Ca2PBr (No. 166), in the Ca2PI lattice by DFT (PBEsol) → average nearest-neighbor distance ⟨d_NN⟩ 2.963 angstrom, mean distance between the bromine site and the 6 closest atoms 3.303 angstrom
Zr-Ir-Pd compound ZrIr2Pd (No. 123), in the ZrIr2Ni lattice by r2SCAN meta-GGA → average nearest-neighbor distance ⟨d_NN⟩ 2.736 angstrom, mean distance between the palladium site and the 12 closest atoms 2.751 angstrom
rubidium thallium hafnium fluoride RbTlHfF6 (No. 149), in the CsTlHfF6 lattice by r2SCAN meta-GGA → average nearest-neighbor distance ⟨d_NN⟩ 2.210 angstrom, mean distance between the rubidium site and the 6 closest atoms 3.008 angstrom
BeHg3TeS3 (R3m), -2.4% uniaxial strain along [1-100], other dimensions held by HSE06 hybrid DFT → average nearest-neighbor distance ⟨d_NN⟩ 2.295 angstrom, minimum first-shell coordination distance d_min of Hg 2.476 angstrom, longest Hg bond length in the first coordination shell 2.731 angstrom
Ca-La-Zn compound CaLa2Zn (No. 123), (100) plane strained biaxially by +1.6%, remaining dimensions unchanged by r2SCAN meta-GGA → average nearest-neighbor distance ⟨d_NN⟩ 3.377 angstrom, minimum first-shell coordination distance d_min of Zn 3.213 angstrom, longest Zn bond length in the first coordination shell 3.213 angstrom
MgGeN2 (R3m), +1% uniaxial strain along [0001], other dimensions held by r2SCAN meta-GGA → average nearest-neighbor distance ⟨d_NN⟩ 1.878 angstrom, minimum first-shell coordination distance d_min of Ge 1.761 angstrom, longest Ge bond length in the first coordination shell 1.761 angstrom
ordered Sc0.5Ga0.5N (No. 12), in the ScInN2 lattice by DFT (PBEsol) → average nearest-neighbor distance ⟨d_NN⟩ 2.195 angstrom, mean distance between the gallium site and the 6 closest atoms 2.261 angstrom
In2Al2PAs3 (No. 160), under +2.25% shear between [1-100] and [11-20] by HSE06 hybrid DFT → average nearest-neighbor distance ⟨d_NN⟩ 2.492 angstrom, minimum first-shell coordination distance d_min of As 2.447 angstrom, longest As bond length in the first coordination shell 2.647 angstrom
indium bismuth selenide In2Bi2Se5 (No. 164), (0001) plane strained biaxially by -4.5%, remaining dimensions unchanged by r2SCAN+D3(BJ) → average nearest-neighbor distance ⟨d_NN⟩ 2.814 angstrom, minimum first-shell coordination distance d_min of Bi 2.798 angstrom, longest Bi bond length in the first coordination shell 3.041 angstrom
BaCdB2O5 (No. 5), in the BaMgB2O5 lattice by r2SCAN meta-GGA → average nearest-neighbor distance ⟨d_NN⟩ 1.598 angstrom, mean distance between the cadmium site and the 4 closest atoms 2.146 angstrom
CuAl2SbSe2 (I-4m2), on the lattice of CuAl2AsSe2 by r2SCAN meta-GGA → average nearest-neighbor distance ⟨d_NN⟩ 2.399 angstrom, mean distance between the antimony site and the 4 closest atoms 2.542 angstrom
zirconium vanadium arsenide ZrVAs2 (No. 186), in the ZrTiAs2 lattice by r2SCAN meta-GGA → average nearest-neighbor distance ⟨d_NN⟩ 2.611 angstrom, mean distance between the vanadium site and the 6 closest atoms 2.595 angstrom